Task: estimate the r²SCAN result for a (100) thin film of Au₃Sn₄ (thickness: approx. 8 Å, indexing: ordered cell, substitution: In for outermost Sn).
Answer: WF 4.21 eV

Task: estimate the TASK result for the (110) surface plane of Ti₂Pt₂GaSb [I4̄2d] (film thickness 6.4 Å).
Answer: WF 3.84 eV

Task: estimate the r²SCAN result for the (110) surface plane of RhNiZn₂ [Fm3̄m] (film thickness 8.2 Å).
Answer: WF 4.70 eV

Task: estimate the r²SCAN result for the (010) surface of CrRu2 [Pnma] (8.0 Å film) (remark: doubtful: a missing or small moment may come from starting with too little spin, or none).
Answer: WF 4.88 eV

Task: estimate the r²SCAN result for the (110) surface plane of Y₃RhNi [P2₁/m] (film thickness 13.7 Å).
Answer: WF 2.85 eV

Task: estimate the r2SCAN-L result for the (11-20) surface of NiTeS2 [R-3m] (5.1 Å film).
Answer: WF 5.00 eV

Q: What does HSE06 give for the (0001) surface of FeRh4Si2 [R-3m] (13.3 Å film)?
A: The WF is 4.40 eV.

Task: estimate the TASK result for the (101) surface plane of YB₂C₂ [I4/mcm] (film thickness 8.5 Å).
Answer: WF 2.50 eV

Q: What does PBEsol give for the (001) surface of Ag3Al [C2/c] (9.4 Å film)?
A: The WF is 4.64 eV.

Task: estimate the PBEsol result for the (11-20) surface of RbIrTe2 [R-3m] (4.1 Å film).
Answer: WF 3.43 eV

Q: What does HSE06 give for a (110) thin film of RuPtNi₂Al₂ (~8 Å thick)?
A: The WF is 4.83 eV.

Task: estimate the MS-PBEl result for the (101) surface plane of Mg₂Pd [I4/mcm] (film thickness 4.2 Å) (remark: doubtful).
Answer: WF 3.57 eV

Q: What does PBEsol give for the (110) surface plane of Ni₂AgCuIn₈ [P422] (film thickness 13.9 Å)?
A: The WF is 4.46 eV.

Task: estimate the MS0 result for the (110) surface of WNi2Cu [P4/mmm] (5.6 Å film).
Answer: WF 4.69 eV

Q: What does PBEsol give for the (112̄0) surface plane of Zr₃C [R3̄m] (film thickness 8.1 Å)?
A: The WF is 3.22 eV.

Q: What does r2SCAN+SOC give for the (10-10) surface of YScSb2 [P-3m1] (14.5 Å film)?
A: The WF is 4.65 eV.